{"formula": "cubic La2W2O9", "sg": "I213, no. 199", "xc": "r2SCAN meta-GGA", "modulus of rigidity [GPa]": 45, "Young's modulus E [GPa]": 121}
{"formula": "TlSbO2", "sg": "Pbcm", "xc": "r2SCAN meta-GGA", "modulus of rigidity [GPa]": 14, "Young's modulus E [GPa]": 33}
{"formula": "tetragonal LiNiO2 (lithium nickel oxide)", "sg": "I-4m2, no. 119", "xc": "r2SCAN+U", "modulus of rigidity [GPa]": 90, "Young's modulus E [GPa]": 223}
{"formula": "hexagonal ScO (scandium monoxide)", "sg": "P63/mmc, no. 194", "xc": "DFT (PBEsol)", "modulus of rigidity [GPa]": 131, "Young's modulus E [GPa]": 321}
{"formula": "MgBeS2", "sg": "I-42d", "xc": "r2SCAN meta-GGA", "modulus of rigidity [GPa]": 36, "Young's modulus E [GPa]": 93}
{"formula": "orthorhombic Cs2CrTe2", "sg": "Ibam, no. 72", "xc": "r2SCAN meta-GGA", "modulus of rigidity [GPa]": 4, "Young's modulus E [GPa]": 12}
{"formula": "orthorhombic ordered Ga0.5Al0.5Ge0.5Si0.5As", "sg": "Pmn21, no. 31", "xc": "r2SCAN meta-GGA", "modulus of rigidity [GPa]": 51, "Young's modulus E [GPa]": 125}
{"formula": "trigonal BaCa8Pd", "sg": "P-31m, no. 162", "xc": "r2SCAN meta-GGA", "modulus of rigidity [GPa]": 9, "Young's modulus E [GPa]": 24}
{"formula": "antiperovskite Ti3InN", "xc": "r2SCAN meta-GGA", "modulus of rigidity [GPa]": 68, "Young's modulus E [GPa]": 179}
{"formula": "tetragonal ScW3C", "sg": "P4/mmm, no. 123", "xc": "r2SCAN meta-GGA", "modulus of rigidity [GPa]": 128, "Young's modulus E [GPa]": 329}
{"formula": "orthorhombic Al20Si4P15", "sg": "Pmma, no. 51", "xc": "r2SCAN meta-GGA", "modulus of rigidity [GPa]": 49, "Young's modulus E [GPa]": 124}
{"formula": "cubic LaRuSn3", "sg": "Pm-3n, no. 223", "xc": "r2SCAN meta-GGA", "modulus of rigidity [GPa]": 37, "Young's modulus E [GPa]": 98}
{"formula": "Na6Cu3Ti2GeO12", "sg": "C2/m", "xc": "r2SCAN+U", "modulus of rigidity [GPa]": 70, "Young's modulus E [GPa]": 174}
{"formula": "tetragonal Sr3WO6 (tristrontium tungstate)", "sg": "P43, no. 78", "xc": "r2SCAN+U", "modulus of rigidity [GPa]": 50, "Young's modulus E [GPa]": 129}
{"formula": "Ac4IrCTeI", "sg": "P3m1", "xc": "r2SCAN meta-GGA", "modulus of rigidity [GPa]": 18, "Young's modulus E [GPa]": 48}
{"formula": "δ-bismuth triborate", "xc": "r2SCAN meta-GGA", "modulus of rigidity [GPa]": 116, "Young's modulus E [GPa]": 279}
{"formula": "tetragonal LiZn14Pd4AlO20", "sg": "P-42m, no. 111", "xc": "r2SCAN meta-GGA", "modulus of rigidity [GPa]": 38, "Young's modulus E [GPa]": 106}
{"formula": "rhombohedral ZnSc8Hf7N16", "sg": "R-3m, no. 166", "xc": "r2SCAN meta-GGA", "modulus of rigidity [GPa]": 174, "Young's modulus E [GPa]": 420}
{"formula": "ScTa2C3", "sg": "Immm", "xc": "r2SCAN meta-GGA", "modulus of rigidity [GPa]": 217, "Young's modulus E [GPa]": 519}
{"formula": "trigonal PaU3MoRe", "sg": "P3m1, no. 156", "xc": "r2SCAN+rVV10", "modulus of rigidity [GPa]": 116, "Young's modulus E [GPa]": 290}
{"formula": "triclinic Pb2Re2O9", "sg": "P-1, no. 2", "xc": "r2SCAN meta-GGA", "modulus of rigidity [GPa]": 8, "Young's modulus E [GPa]": 20}
{"formula": "monoclinic ordered In0.75Ga0.25S", "sg": "P21/m, no. 11", "xc": "r2SCAN+rVV10", "modulus of rigidity [GPa]": 23, "Young's modulus E [GPa]": 56}
{"formula": "calcium metaborate(II)", "xc": "r2SCAN meta-GGA", "modulus of rigidity [GPa]": 59, "Young's modulus E [GPa]": 151}
{"formula": "orthorhombic SrRhAl3Si3", "sg": "Pmm2, no. 25", "xc": "r2SCAN meta-GGA", "modulus of rigidity [GPa]": 50, "Young's modulus E [GPa]": 128}